formula & symmetry & system & method & remark & log₁₀(N$_{vac}$/N$_{host}$) for a trapped O fraction of 0.5 at T = 100 °C & log₁₀(N$_{vac}$/N$_{host}$) for a trapped O fraction of 0.5 at T = 400 °C & log₁₀(N$_{vac}$/N$_{host}$) for a trapped O fraction of 0.5 at T = 800 °C \\
\hline
VC & Fm-3m & O trapped at a vacancy of C & r²SCAN+rVV10 on rescaled r²SCAN geometries & not checked against measurements; run without spin, though r2SCAN would give the crystal moments & -42.8 & -23.4 & -14.5 \\